[DFT-HSE06] Al2CdO4 in Pnma: calculated minimum vertical band gap = 4.033 eV